DFT results

L12 CrNi3 (space group Pm-3m) by PBEsol -> density of states within about 0.2 eV of the Fermi level 1.113 states/eV per atom, mean Fermi velocity 2.197 10⁵ m/s, spin polarisation near the Fermi level 77.86 %, largest spin moment on one atom 2.022 μB
AuCuF₆ (space group No. 148) by r2SCAN -> density 5.541 g/cm³, lattice constant a 5.328 Å, lattice constant c 13.70 Å, mean distance from the Cu site to its 6 nearest neighbours 1.943 Å